cubic spinel Co2MnO4: calculated and measured properties

Net moment: calculated: r2SCAN+U 0 μB/atom; r2SCAN 0 μB/atom | expt.: 0.0057 μB (saturation moment per atom, spinel); 0.014 μB (saturation moment per atom, spinel)